According to DFT (r2SCAN), an O atom (bonded to 1 In, 1 Ga and 1 Zn; 3.49 Å from the defect) at an O vacancy holding one H (charge +1; as H on metal; the missing O was bonded to 1 In and 2 Zn; nearest metals Zn at 1.8 Å, In at 2.2 Å, Zn at 2.9 Å, Ga at 3.1 Å and Ga at 3.2 Å) in amorphous InGaZnO4 of low density (5.24 g/cm³) (remark: such values missed their lab check; a learned potential made the glass) has a ¹⁷O C_Q of 4.74 MHz and an EFG asymmetry parameter η of 0.59.